DFT results

[rev-vdW-DF2] Ge2BiSb3Te8 in Pm, sheet, 1 layer: theoretical band gap = 0.36 eV
[DFT-PBEsol] hexagonal AgIn3 in P63/mmc, Co_Ag defect, 1/6 substitution: substitution energy = 0.94 eV
[DFT (r2SCAN)] monoclinic InGaP2 in Cm: mean distance from In to its 4 nearest neighbours = 2.593 Å
[DFT (r2SCAN)] FeB-type TiSi in Pnma, (001) surface, 10.0 Å film: theoretical band gap = 0.00 eV; vs expt.: bulk TiSi (Pnma): band gap = 0 eV (metallic, no gap)